Task: estimate the GGA-PBEsol result for a sheet of InSe (+2.4% uniaxial strain in its plane, at right angles to a shortest lattice vector).
Answer: IP 5.92 eV

Task: estimate the r2SCAN+D3(BJ) result for an ultrathin sheet of CdZnCl4 (with the lattice vectors of MgZnCl4).
Answer: IP 7.97 eV

Task: estimate the GGA-PBEsol result for an ultrathin sheet of BiSbTe3.
Answer: IP 5.19 eV

Task: estimate the r²SCAN result for an ultrathin sheet of Hf2Sn2TeS3Se4.
Answer: IP 6.17 eV

Q: What does rev-vdW-DF2 give for a sheet of GeSb2S4 (+0.5% biaxial strain in its plane) (remark: doubtful)?
A: The IP is 6.21 eV.

Q: What does GGA-PBEsol give for an ultrathin sheet of ZnSiBr6?
A: The IP is 6.74 eV.

Q: What does GGA-PBEsol give for an ultrathin sheet of Hf3TiS8 (both in-plane lattice constants changed by -1%)?
A: The IP is 6.04 eV.

Task: estimate the GGA-PBE result for an ultrathin sheet of MoSSe (remark: doubtful).
Answer: IP 5.90 eV

Q: What does GGA-PBEsol give for a sheet of NiO8Cl2?
A: The IP is 7.78 eV.

Q: What does RPBE give for an ultrathin sheet of HfSnS4?
A: The IP is 6.82 eV.

Q: What does GGA-PBE give for an ultrathin sheet of Bi2Sb4Se6Te3 (both in-plane lattice constants changed by -2.4%)?
A: The IP is 5.47 eV.

Q: What does HSEsol give for an ultrathin sheet of GeSc2Te4?
A: The IP is 5.78 eV.